Simulation summary

formula & symmetry & lab value & theory & remark & result \\
\hline
LiMgBN2 & I-4m2 & - & hybrid DFT (HSE06) & - & calculated least direct gap 4.70 eV \\
NeHg2SbF6 & P2/m & - & r²SCAN+rVV10 & - & density 5.93 g/cm³; energy above competing phases 37 meV/atom; cohesive energy 2.77 eV/atom; states at Fermi level 0.04 per eV per atom \\
FePd3H & Pm-3m & - & DFT (r2SCAN) & - & formation energy -0.1 eV/atom \\
HfS2 & No. 166 & HfS2 (phase not stated): band gap 2.0 eV (bulk) & r²SCAN+rVV10 & - & calculated band gap 1.3 eV \\
Li7Ge2VO10 & Cm & - & DD-r²SCANH with spin-orbit coupling & - & calculated band gap 7.8 eV \\
PtN4Cl4 & I4/m & - & r²SCAN+D4 & - & field gradient Vzz at Cl 34.62 10²¹ V/m²; asymmetry η of the gradient at Cl 0.08; quadrupole resonance frequency of ³⁵Cl 34.24 MHz; quadrupole coupling of ³⁵Cl 68.39 MHz \\
LiLu3O4 & No. 221 & - & DFT (r2SCAN) & - & spin polarisation of the current, negative for the minority spin 0.0 %; lowest plasma frequency of any direction 6.07 eV; highest plasma frequency of any direction 6.07 eV; resistivity times mean free path 13.1 10⁻¹⁶ Ω m²; resistivity times mean free path, along the best axis 13.1 10⁻¹⁶ Ω m²; resistivity times mean free path, along the worst axis 13.1 10⁻¹⁶ Ω m² \\
LiMnB4 & No. 191 & - & DFT (r2SCAN) & - & density 3.46 g/cm³; energy above competing phases 100 meV/atom; cohesive energy 5.17 eV/atom; states at Fermi level 0.23 per eV per atom \\
LaNiAsH & No. 156 & - & DFT (r2SCAN) & - & calculated band gap 0.0 eV \\
Na2LiTeF & No. 123 & - & HSE06+D3 & - & volume 17 Å³/atom \\
CsWO2F3 & Ima2 & - & DFT (r2SCAN) & without LO-TO splitting & highest zone-center phonon frequency 1010 cm-1 \\
LaPdBi2 & No. 129 & - & r²SCAN, intrinsic part, bands filled at 300 K & - & spin Hall conductivity in r2SCAN -192 ħ/e S/cm; spin Hall conductivity in r2SCAN with the spin along its own flow 77 ħ/e S/cm \\
Ba2PtRhN2 & No. 47 & - & DFT (r2SCAN) & - & phonon-limited resistivity at 300 K 6 μΩ cm \\
PbMoO4 & Cmcm & - & DFT (r2SCAN) & - & density-of-states mass of the electrons 4.15 mₑ; electron mass in the lightest direction 1.55 mₑ; electron mass in the heaviest direction 4.06 mₑ; electrons' distance to the next band at their edge 0.47 eV; density-of-states mass of the holes 3.39 mₑ; hole mass in the lightest direction 0.96 mₑ \\
Nb3ReRu2 & No. 164 & - & DFT (r2SCAN) & - & volume 16 Å³/atom \\
NaCl-type LaAs & - & - & DFT (PBEsol) & - & rise of pressure for each kelvin at fixed volume and 300 K by PBEsol 2.01 MPa/K \\